First-principles data

Compound; Symmetry; Theory; Result
tetragonal GaCr2Ge; P4/nmm, #129; DFT-r2SCAN; formation energy -0.02 eV/atom
Ni3ZrO5; Pmma; r²SCAN+U; theoretical least direct gap 2.68 eV